Crystal, System, Method, Remark, +2/+1 trap level above the valence band edge of 4H-SiC [eV], +2/0 trap level above the valence band edge of 4H-SiC [eV], +1/0 trap level above the valence band edge of 4H-SiC [eV]
O vacancy near the interface of SiO2 on both polar faces of 4H-SiC, "5.0 Å inside the amorphous SiO2 layer from interface 1, which it forms with the Si face ((0001)) of 4H-SiC", TASK, one site in one model; one charge is only metastable; the same calculation in HSE06 missed its lab check, -0.63, -0.85, -1.08